hybrid DFT (HSE06) predicts that interstitial Ru in monoclinic HfO2 (P21/c) (charge +1, spin 1/2, about Ci symmetry, nucleus: Hf with 7 O at 2.03 to 2.28 Å, 4.72 Å from the atom with the most spin, mean of 2 alike) (remark: hardly checked against measurements for such a metal; the isotropic part lacks core polarization) has a ¹⁷⁷Hf isotropic hyperfine parameter a_iso of 9.73 MHz and a ¹⁷⁷Hf anisotropic hyperfine parameter b (A∥ = a + 2b) of 0.86 MHz.